Calculated properties

| Compound | Space group | Functional | Bulk modulus from hydrostatic compression [GPa] |
|---|---|---|---|
| gugiaite (BeCa2O7Si2) | - | r²SCAN, under hydrostatic pressure | 117 |
| ErOSi | R-3m, rhombohedral | r²SCAN+rVV10, under hydrostatic pressure | 122 |
| ordered Ge0.125Si0.875 | P-43m, cubic | r²SCAN, under hydrostatic pressure | 94 |